DFT results

Ta2O5 (Cmmm), H substituting for O (site 3 of 3), 10% H | PBEsol (remark: doubtful: the moment doesn't fit the electron count, so bands are partly filled on this k-mesh) | net spin moment of the cell: 0.828 μB | largest spin moment on one atom: 0.138 μB
SrAl2Ge2O8 (P-3), Ga substituting for Ge, 25% Ga | r2SCAN | net spin moment of the cell: 1 μB | largest spin moment on one atom: 0.370 μB
La3O4At (P4/mmm, No. 123), Ba_La (4-fold site), sublattice concentration 1/12 | PBEsol | net spin moment of the cell: 0.999 μB | largest spin moment on one atom: 0.109 μB
tetragonal Pb3O4, Rh_Pb (6-fold site), sublattice concentration 1/12 | r²SCAN+rVV10 | net spin moment of the cell: 1 μB | largest spin moment on one atom: 0.526 μB
Nb4Co5Sb5 (I-4), Ti substituting for Nb, 1 in 8 | BLYP (remark: doubtful) | net spin moment of the cell: 0.405 μB | largest spin moment on one atom: 0.041 μB
Hg5SSeTe3 (Cm, No. 8), Bi_Te (site 3 of 3), sublattice concentration 1/9 | optB88-vdW (remark: doubtful) | net spin moment of the cell: 0.253 μB | largest spin moment on one atom: 0.072 μB
Mg2Zn4S5Se (Cm, No. 8), Ga_Zn (site 2 of 4), sublattice concentration 1/12 | M06-SX (remark: doubtful) | net spin moment of the cell: 1 μB
La4Y2O9 (Cm, No. 8), V_La^0 (site 1 of 4), 30-atom host supercell | SCAN+rVV10 | net spin moment of the cell: 3 μB | largest spin moment on one atom: 0.611 μB
HP-clinoenstatite MgSiO3, C_O (4-fold site), sublattice concentration 1/24 | r²SCAN+D3(BJ) | net spin moment of the cell: 2 μB | largest spin moment on one atom: 0.978 μB
In2CrMnO6 (P1, No. 1), P_O (site 4 of 6), sublattice concentration 1/18 | r2SCAN | net spin moment of the cell: 20 μB | largest spin moment on one atom: 3.506 μB
PbVAsO6 (P312, No. 149), neutral vanadium interstitial, 27-atom host supercell | AM05 | net spin moment of the cell: 5 μB | largest spin moment on one atom: 1.771 μB
AgNCO (P2_1/m, No. 11), W_Ag, sublattice concentration 1/8 | rVV10 | net spin moment of the cell: 4.983 μB | largest spin moment on one atom: 2.081 μB
ordered In0.75Ga0.25P (R3m, No. 160), Pb_In (site 2 of 6), sublattice concentration 1/18 | HSE06 (remark: doubtful) | net spin moment of the cell: 0.500 μB | largest spin moment on one atom: 0.062 μB
Rb2PoBr6 (I4/m, No. 87), V_Po^0, 36-atom host supercell | SCAN+rVV10 | net spin moment of the cell: 4 μB | largest spin moment on one atom: 0.521 μB
BaS3 (P21212), La substituting for Ba (10-fold site), 1 in 8 | r2SCAN (remark: doubtful) | net spin moment of the cell: 0.997 μB
orthorhombic perovskite ScAlO3, Ca_Sc, sublattice concentration 1/8 | BEEF-vdW (remark: doubtful: the moment doesn't fit the electron count, so bands are partly filled on this k-mesh) | net spin moment of the cell: 0.550 μB | largest spin moment on one atom: 0.066 μB